{"compound": "conversion of adsorbed Al(C2H5)3Cl and adsorbed NiCl into adsorbed Al(C2H5)2Cl and adsorbed Ni(C2H5)Cl on Al-terminated Ni2Al3(10-11)", "method": "r²SCAN+rVV10//rev-vdW-DF2", "remark": "the same calculation in rev-vdW-DF2 missed its lab check", "activation energy relative to the separately adsorbed reactants [eV]": 1.15}